According to HSE, Ag2 Hf1 Se3 (C2/m) has a density of 7.233 g/cm3, a nearest-neighbor distance averaged over all atoms of 2.582 Å, a lattice constant a of 20.02 Å, a cell parameter along the b axis of 3.938 Å, a c of 7.351 Å and a cell angle beta (conventional cell) of 90.69 °.
According to TM, ε-elemental iron has a DOS within ~0.2 eV of EF of 1.203 states/eV per atom and an average Fermi velocity of 3.586 10⁵ m/s.
According to GGA-PBEsol, Mn1 Pt2 Ti1 (P4/mmm) (in the ZrMnPt2 lattice) (remark: doubtful) has an orbital magnetic moment of the most magnetic element of 0.043 μB.
At the PBEsol+SOC level, Ba1 Mn4 P4 Y1 (P4/mmm) (at p = 3 GPa) shows a net spin moment of 0.5 μ_B/atom.